When AuGeP (space group R3m) is calculated with r2SCAN meta-GGA, the V/N is 21.8 Å3/atom. When La5YO8(NO3)2 (space group Cmmm) is calculated with r2SCAN meta-GGA, the V/N is 16.1 Å3/atom.